compound, space group, system, theory, Voronoi spin population of the atom [electrons]
diamond cubic Si, Fd-3m, "interstitial Y, charge +2, spin 1/2, about C3v symmetry, nucleus: Si with 4 Si at 2.35 to 2.36 Å, 4.55 Å from the atom with the most spin, mean of 3 alike", r2SCAN on HSE06 geometries, 0.005